First-principles data

compound & space group & method & wavelength at the reflectance minimum [nm] & minimum reflectance of the dip [%] \\
\hline
monoclinic Zr$_2$AsSe$_6$ & C2/m & r2SCAN+rVV10 & 580 & 32 \\